When a sheet of TaSn2PtSe8 (Pm) (1 layer) is calculated with LDA, the WF is 5.49 eV.
We ran HSE03 on the (0 0 1) surface of Hf₂TaGe₆ (C222) (20.7 Å film) and found that its WF is 3.86 eV.
When the (1 0 0) surface of HfZrZn₄ (Immm) (4.3 Å film) is calculated with OFR2, the WF is 4.18 eV.
When a slab model of the (001) surface of Ba₃Ag₂Sn₂ (about 8 Å thick (on the ordered crystal's own axes), with In for the outermost Sn) is calculated with rMS-RPBEl, the WF is 2.35 eV.